Computed values

At the r²SCAN level, Li3Mg2ZnAs3 [Imm2] (elements: Li and Zn) shows a lowest Li–Zn antisite pair formation energy of 0.46 eV.